Calculated properties

AgAuF4 (C2/m) was studied in r²SCAN, where its formation energy equals -1.27 eV atom⁻¹.